hydrogen-terminated silicon (111) surface (one H per topmost atom) after replacing 7.8 hydrogen atoms per square nanometer with iodine, recoil ejection of I from the surface, outermost I coordinated to 1 Si of the surface, one run after a 3.238 eV kick straight out along the normal, lateral cell area 1.15 nm², 0 K
functional: r2SCAN molecular dynamics
maximum attractive force on the departing I atom: 1.68 eV/Å
I height change z − z_0 at the peak restoring force: 0.50 Å
polar ejection angle θ as the I clears the surface: 0 deg
E_kin,∥(I) on clearing the surface: 0.00 eV
substrate kinetic energy as the iodine atom escapes from the surface: 0.60 eV
greatest atomic displacement in the substrate at the instant the recoiling I escapes: 0.33 Å